* W5Ru3 [Cmmm]: SCAN+rVV10 volume 14.9 Å³ per atom
* intermetallic VCuAl [No. 129]: r²SCAN (ρλ)_c 58.72 10⁻¹⁶ Ω m²
* RbKTl2Cu4Te4 [C2/m]: GGA-PBEsol volume 27.7 Å³ per atom
* silver aluminum sulfide (AgAlS₂) [No. 15]: SCAN calculated minimum direct band gap 2.712 eV [experimental value: AgAlS2 (chalcopyrite, I-42d): band gap 3.13 eV]